{"formula": "TaNb₂Mo₃", "sg": "Amm2", "xc": "r²SCAN+SOC", "density of states within about 0.2 eV of the Fermi level [states/eV per atom]": 0.629}